| Formula | Space group | Method | Shortest Be–P bond length [angstrom] | Shortest Ta–Be bond length [angstrom] |
|---|---|---|---|---|
| monoclinic Ta2BeP | P2_1/m, no. 11 | r²SCAN | 2.15 | 2.50 |